LiCu$_2$AgO$_4$ (Pmm2); GGA-PBEsol (remark: doubtful: the cell and its end members may not have kept one structure); mixing enthalpy with respect to Pmmm Cu$_3$AgO$_4$ and Pmmm Li$_3$AgO$_4$: -91.94 meV/atom